Computed values

purple gold (Al2Au)
functional: rMS-RPBEl
reflectance at 589 nm: 21.55 %
refractive index at 589 nm: 1.732
extinction coefficient at 589 nm: 1.169
refractive index at 193 nm: 0.822
extinction coefficient at 193 nm: 1.935

CaYPd4Si2P2 (P4mm)
functional: SCAN
reflectance at 589 nm: 44.04 %
refractive index at 589 nm: 2.449
extinction coefficient at 589 nm: 2.368
refractive index at 193 nm: 1.884
extinction coefficient at 193 nm: 1.599

V3C (Cmcm)
functional: mBEEF
reflectance at 589 nm: 55.64 %
refractive index at 589 nm: 4.114
extinction coefficient at 589 nm: 3.308
refractive index at 193 nm: 1.735
extinction coefficient at 193 nm: 2.545

GeS (Amm2, #38)
functional: rev-vdW-DF2
reflectance at 589 nm: 46.75 %
refractive index at 589 nm: 4.866
extinction coefficient at 589 nm: 1.463
refractive index at 193 nm: 1.282
extinction coefficient at 193 nm: 2.302
lab value: GeS (Pnma): refractive index 3.5 (single crystal, 298 K, zero-frequency limit, electronic part only)

TiHf2Se3Te3 (P3m1, #156)
functional: MS-PBEl
remark: doubtful
reflectance at 589 nm: 33.55 %
extinction coefficient at 589 nm: 1.385

Mn2LuB6 (Immm, #71)
functional: DFT-r2SCAN
reflectance at 589 nm: 52.76 %
refractive index at 589 nm: 2.937
extinction coefficient at 589 nm: 3.061
refractive index at 193 nm: 2.036
extinction coefficient at 193 nm: 1.953

ZrVCN (P4mm, #99)
functional: DFT-r2SCAN
remark: doubtful: two programs disagree under PBEsol
reflectance at 589 nm: 42.16 %
extinction coefficient at 589 nm: 2.237

Ti4B3C (Pm-3m, #221)
functional: DFT-PBEsol
reflectance at 589 nm: 47.24 %
refractive index at 589 nm: 2.489
extinction coefficient at 589 nm: 2.588
refractive index at 193 nm: 1.682
extinction coefficient at 193 nm: 2.873

TiW2Mn (P4/nmm), +2.4% biaxial strain in the (001) plane, other dimensions held
functional: LAK
reflectance at 589 nm: 55.55 %
refractive index at 589 nm: 4.145
extinction coefficient at 589 nm: 3.290
refractive index at 193 nm: 1.076
extinction coefficient at 193 nm: 2.928

GaCuHf (Pnma, #62), lattice parameters set to HfCuSi values
functional: DFT-r2SCAN
reflectance at 589 nm: 50.83 %
refractive index at 589 nm: 2.759
extinction coefficient at 589 nm: 2.884
refractive index at 193 nm: 2.013
extinction coefficient at 193 nm: 2.305

Sc2CuInO5 (P3m1)
functional: rev-vdW-DF2
reflectance at 589 nm: 15.52 %
refractive index at 589 nm: 2.235
extinction coefficient at 589 nm: 0.342
refractive index at 193 nm: 2.166
extinction coefficient at 193 nm: 1.601

CuRhHf4 (Cmmm, #65)
functional: DFT-PBEsol
reflectance at 589 nm: 60.51 %
extinction coefficient at 589 nm: 3.895
refractive index at 193 nm: 1.331

Cu8Nb (I4/mmm, #139)
functional: DFT-PBEsol
reflectance at 589 nm: 49.22 %
refractive index at 589 nm: 3.422
extinction coefficient at 589 nm: 2.720
refractive index at 193 nm: 1.105
extinction coefficient at 193 nm: 1.864

TcCs2F6 (P-3m1, #164)
functional: DFT-r2SCAN
reflectance at 589 nm: 6.377 %
refractive index at 589 nm: 1.676
extinction coefficient at 589 nm: 0.000
refractive index at 193 nm: 1.620
extinction coefficient at 193 nm: 0.025

Al2In2PAs3 (Cmmm, #65)
functional: DFT-PBEsol
reflectance at 589 nm: 53.85 %
refractive index at 589 nm: 5.300
refractive index at 193 nm: 1.004
extinction coefficient at 193 nm: 2.492

Ga3NbTi4 (I4/mmm, #139)
functional: SG4
reflectance at 589 nm: 58.66 %
refractive index at 589 nm: 3.913
extinction coefficient at 589 nm: 3.705
refractive index at 193 nm: 1.323
extinction coefficient at 193 nm: 2.340

AlCu5NiRu (Pmm2, #25)
functional: SG4
reflectance at 589 nm: 62.67 %
refractive index at 589 nm: 3.166
extinction coefficient at 589 nm: 4.070
refractive index at 193 nm: 1.394
extinction coefficient at 193 nm: 1.988

MoCl3 (Pm-3m), at 1.5 GPa
functional: SCAN
reflectance at 589 nm: 33.67 %
refractive index at 589 nm: 0.324
extinction coefficient at 589 nm: 0.450
refractive index at 193 nm: 2.229

rhombohedral CuLaO3, +2% [11-20] uniaxial strain, lateral dimensions fixed
functional: DFT-r2SCAN
reflectance at 589 nm: 42.69 %
refractive index at 589 nm: 1.289
extinction coefficient at 589 nm: 1.938
refractive index at 193 nm: 1.905
extinction coefficient at 193 nm: 0.906

CsIF6 (R-3m)
functional: DFT-r2SCAN
reflectance at 589 nm: 6.719 %
refractive index at 589 nm: 1.700
extinction coefficient at 589 nm: 0.000

Al5AgTi4 (P4/mmm, #123), +1.6% [001] uniaxial strain
functional: DFT-r2SCAN
reflectance at 589 nm: 51.26 %
refractive index at 589 nm: 3.108
extinction coefficient at 589 nm: 2.937
refractive index at 193 nm: 1.468
extinction coefficient at 193 nm: 2.620

GaFeMn2N (P4/mmm, #123)
functional: TPSS
reflectance at 589 nm: 46.97 %
refractive index at 589 nm: 3.695
extinction coefficient at 589 nm: 2.414
refractive index at 193 nm: 0.962
extinction coefficient at 193 nm: 2.029

TiCo2NiSi5 (P3m1), -0.8% uniaxial strain along [11-20]
functional: DFT-r2SCAN
reflectance at 589 nm: 39.67 %
refractive index at 589 nm: 3.624
extinction coefficient at 589 nm: 1.626
refractive index at 193 nm: 1.923
extinction coefficient at 193 nm: 2.777

Ag2MgF8 (I422, #97)
functional: DFT-r2SCAN
remark: doubtful: two programs disagree under PBEsol
reflectance at 589 nm: 17.31 %
extinction coefficient at 589 nm: 0.438

YSe2 (P42/mnm)
functional: DFT-PBEsol
reflectance at 589 nm: 7.435 %
refractive index at 589 nm: 1.687
extinction coefficient at 589 nm: 0.264
refractive index at 193 nm: 2.094
extinction coefficient at 193 nm: 1.279

Sn2Pt3NiLa4 (Cm, #8), +2% equibiaxial strain in (010), other strain components zero
functional: DFT-PBEsol
reflectance at 589 nm: 51.96 %
refractive index at 589 nm: 2.947
extinction coefficient at 589 nm: 2.994
refractive index at 193 nm: 1.101
extinction coefficient at 193 nm: 2.060

Au (Fm-3m, #225), biaxially strained by +1.5% in the (111) plane
functional: DFT-r2SCAN
remark: doubtful: two programs disagree under PBEsol
reflectance at 589 nm: 73.21 %
refractive index at 589 nm: 0.675
extinction coefficient at 589 nm: 2.698
refractive index at 193 nm: 1.698
lab value: unstrained Au (Fm-3m): refractive index 0.21 (at 600 nm, 298 K, bulk sample)

TaSn2AlO6 (Fm-3m, #225)
functional: DFT-r2SCAN
reflectance at 589 nm: 23.78 %
refractive index at 589 nm: 2.904
refractive index at 193 nm: 1.598
extinction coefficient at 193 nm: 2.291

GaInAs2 (Cmmm, #65)
functional: TASK
reflectance at 589 nm: 66.92 %
refractive index at 589 nm: 2.810
extinction coefficient at 589 nm: 4.411
refractive index at 193 nm: 0.626
extinction coefficient at 193 nm: 2.378

In3Au2P5 (P4/mmm), on the lattice of In3Ga2P5
functional: DFT-r2SCAN
reflectance at 589 nm: 60.17 %
refractive index at 589 nm: 2.317
extinction coefficient at 589 nm: 3.502
refractive index at 193 nm: 1.081
extinction coefficient at 193 nm: 2.264

RbKAg2Cl6 (P-1), at 2 GPa
functional: DFT-PBEsol
reflectance at 589 nm: 9.029 %
refractive index at 589 nm: 1.240
extinction coefficient at 589 nm: 0.659
refractive index at 193 nm: 2.144
extinction coefficient at 193 nm: 0.523

In2BPAs2 (Pm, #6)
functional: DFT-PBEsol
reflectance at 589 nm: 42.66 %
refractive index at 589 nm: 4.021
extinction coefficient at 589 nm: 1.685
refractive index at 193 nm: 1.208
extinction coefficient at 193 nm: 2.399